First-principles data

With transition-state theory on rev-vdW-DF2//r²SCAN+rVV10, we obtain for the reaction SiCl2(g) + Cl* → SiCl3* (insertion in a surface bond) at a surface Si atom on chlorine-terminated Si(001)-2×1 surface, in-plane strain −3.0% (positive = tensile) (2.22 nm² simulation cell) (remark: not checked against measurements) a log10 of the gas-surface reaction rate in s⁻¹ per free site at a reactant gas pressure of 1 Torr and 400 °C of -1.1, a log10 of the gas-surface reaction rate in s⁻¹ per free site at a reactant gas pressure of 1 Torr and 600 °C of -0.6, a log10 of the gas-surface reaction rate in s⁻¹ per free site at a reactant gas pressure of 1 Torr and 800 °C of -0.2, a log10 of the gas-surface reaction rate in s⁻¹ per free site at a reactant gas pressure of 1 Torr and 1000 °C of 0.1, a log10(k/s⁻¹) from the adsorbed state at 400 °C of 7.9 and a log10(k/s⁻¹) from the adsorbed state at 600 °C of 8.7.
Calculations on the etch step (*O)3SiF + CF3(g) → (*O)2SiF• + *OCF3 (CF3• breaking the Si-O back bond, from the O side) on F-covered α-cristobalite SiO<sub>2</sub>(101), 4.9 F per nm² (in-plane supercell area: 1.63 nm2) with transition-state theory on r²SCAN+rVV10 (remark: this method missed its lab check on barriers; semilocal DFT tends to lower or remove radicals' barriers) yield a log10 of the rate of passing over the activation barrier in s⁻¹ per available site, gas reactant at 1 Torr, 25 °C of -49.0, a log10 of the rate of passing over the activation barrier in s⁻¹ per available site, gas reactant at 1 Torr, 250 °C of -27.5, a log10 of the rate of passing over the activation barrier in s⁻¹ per available site, gas reactant at 1 Torr, 600 °C of -15.8, a log10(k/s⁻¹) from the adsorbed state at 25 °C of -42.2 and a log10(k/s⁻¹) from the adsorbed state at 250 °C of -19.4.